DFT results

LAK gives BeCdPb₂As₄ [C2, #5] a density of states within about 0.4 eV of the Fermi level of 0.083 states/eV per atom.
PBEsol predicts that the (11-20) surface of MgCd3ZnTe5 [R3m] (6.8 Å film) has an electron affinity of 3.6 eV.
LDA gives a neutral missing S atom (next to 2 Co and 2 Cu) in Co₃Cu₃S₈ [R3̄m, #166] (28-atom supercell) a density of states within about 0.4 eV of the Fermi level of 0.597 states/eV per atom.
HSEsol gives Zr₂MoGe₆ (001) [C222, #21] (film thickness 20.6 Å) (remark: doubtful: it includes the strain energy of another functional's geometry) a surface energy of 1.8 J/m².
HSE06 predicts that the (10-11) surface of CaSnO3 [R-3] (18.2 Å film) has a surface energy of 1.4 J/m².
PBEsol predicts that HfZr₂N₃ [P2₁/m, #11] has a volume of 12 Å³ per atom.
r²SCAN+D3(BJ) predicts that HfNbSnS₆ [P312, #149] has a formation energy of -1.2 eV per atom.
LDA gives Ir substituting for Pb (site 1 of 2) in Pb3O4 [Pbam] (1 in 12) (remark: doubtful: it includes the strain energy of another functional's geometry) a substitution energy of 0.5 eV.
LDA gives a neutral H interstitial in MnB2SnO6 [R-3] (40-atom cell) a net spin moment of the cell of 19 μB and a largest spin moment on one atom of 4.784 μB.
vdW-DF-cx gives VMo₄Ir₅ (101) [P4/mmm, #123] (film thickness 10.8 Å) a work function of 4.0 eV.
vdW-DF-cx gives a 2D form of KOsOBr₄ [C2/m, #12] (2 layers thick) a work function of 6.2 eV.
HSE06 gives Ru₅Rh (101̄0) [R32, #155] (film thickness 8.1 Å) a computed band gap of 0.0 eV.
HSE06 predicts that the (100) surface of YMn2GeSi [I4mm] (5.8 Å film) (remark: doubtful: it includes the strain energy of another functional's geometry) has a surface energy of 1.6 J/m².
HSE06 gives a neutral missing Mg atom (site 1 of 3) in Mg₃Cd₃S₄Te₂ [Pm, #6] (24-atom supercell) (remark: doubtful: the moment doesn't fit the electron count, so bands are partly filled on this k-mesh) a computed widest gap near the Fermi level of 1.631 eV, a computed gap between filled and empty levels of 0.000 eV, a net spin moment of the cell of 1 μB and a largest spin moment on one atom of 0.435 μB.
SCAN+rVV10 gives a neutral Al antisite on the Sb site (site 5 of 6) in InGa₄AlSb₆ [Pm, #6] (24-site supercell, all Δμ = 0 relative to the elemental phases) (remark: doubtful: it includes the strain energy of another functional's geometry) a formation energy of 1.4 eV.
r2SCAN predicts that Pd₃PtSi₈ [C2/m, #12] has a mean distance from Pt to its 8 nearest neighbours of 2.550 Å and a mean distance from Pd to its 8 nearest neighbours of 2.548 Å.